Simulation summary

Compound; Space group; Case; Theory; Result
rock-salt SnSe; -; under uniaxial strain of +2.4% in the [110] direction, other dimensions fixed; DFT-LDA; softest optical mode frequency at q = 0 (negative if unstable) -29.33 1/cm
Rb2TaSI5; I4mm; keeping the Rb2TaSBr5 lattice; HSE06 hybrid DFT; softest optical mode frequency at q = 0 (negative if unstable) -29.07 1/cm
In2B5N6P; R3m; -; r2SCAN meta-GGA; softest optical mode frequency at q = 0 (negative if unstable) 55.00 1/cm
Fe3GaAl2; P4/mmm; biaxially strained by -1.2% in the (001) plane; PET-OMat-S (machine-learned potential); softest optical mode frequency at q = 0 (negative if unstable) 146.0 1/cm
Li4AuCl3; Pm-3m; -; GGA-PBEsol; "softest optical mode frequency at q = 0 (negative if unstable) 15.96 1/cm; ε∞ (isotropic average) 4.207; static refractive index n(0) averaged over directions 2.051; linear birefringence (e-ray index minus o-ray index) 0.000"
Nb2BAs; P63/mmc; -; PET-OMAD-S (machine-learned potential); softest optical mode frequency at q = 0 (negative if unstable) 116.2 1/cm
BeCdZn2Te4; R3m; -; r2SCAN meta-GGA; "softest optical mode frequency at q = 0 (negative if unstable) 28.85 1/cm; ε∞ (isotropic average) 7.549; static refractive index n(0) averaged over directions 2.748"
La4O; Pm-3m; -; GGA-PBEsol; softest optical mode frequency at q = 0 (negative if unstable) 78.52 1/cm